Computed values

According to r2SCAN+rVV10, a cluster of 5 gold atoms on adsorbate-free CoSi2(111) whose surface is a Si-Co-Si trilayer (lowest in energy among the heaped or upright isomers) has a minimum Au–Au distance within the cluster of 2.69 angstrom, a closest contact with a surface Si atom of 2.46 angstrom, a Bader charge transfer from the cluster to the support (positive when the cluster loses electrons) of -1.44 e, a net Hirshfeld spin moment of the cluster of 0.0 Bohr magnetons and a cluster–support adhesion energy, E_adh (gas-phase cluster fixed in the adsorbed geometry as reference, positive for binding) of 11.37 eV. According to r2SCAN+rVV10, a 3-atom Au cluster on TiN(111), with a full layer of F in the places of the next N (lowest flat-lying form) (remark: an idealized termination) has a minimum Au–Au distance within the cluster of 2.53 angstrom, a closest contact with a surface F atom of 2.97 angstrom, a Bader charge transfer from the cluster to the support (positive when the cluster loses electrons) of -0.40 e, a net Hirshfeld spin moment of the cluster of 0.2 Bohr magnetons and a cluster–support adhesion energy, E_adh (gas-phase cluster fixed in the adsorbed geometry as reference, positive for binding) of 1.04 eV. According to r2SCAN+rVV10, a 2-atom Au cluster on bare rutile TiO2(110) (lowest flat-lying form) (remark: depends on the slab's thickness) has a minimum Au–Au distance within the cluster of 2.50 angstrom, a closest contact with a surface O atom of 2.24 angstrom, a Bader charge transfer from the cluster to the support (positive when the cluster loses electrons) of 0.11 e, a net Hirshfeld spin moment of the cluster of 0.0 Bohr magnetons and a cluster–support adhesion energy, E_adh (gas-phase cluster fixed in the adsorbed geometry as reference, positive for binding) of 2.19 eV. At the r2SCAN+rVV10 level, a supported Au3 cluster on low-cristobalite SiO2(101) covered with OSiMe3 at 2.4 groups/nm² and OH at 2.4 groups/nm² (lowest-energy 2D structure, lying flat) (remark: may include a change of the surface itself; an atom lies within the surface; the flat form isn't level) shows a minimum Au–Au distance within the cluster of 2.52 angstrom, a closest contact with a surface H atom of 2.24 angstrom, a Bader charge transfer from the cluster to the support (positive when the cluster loses electrons) of -0.01 e, a net Hirshfeld spin moment of the cluster of 0.9 Bohr magnetons and a cluster–support adhesion energy, E_adh (gas-phase cluster fixed in the adsorbed geometry as reference, positive for binding) of 1.65 eV.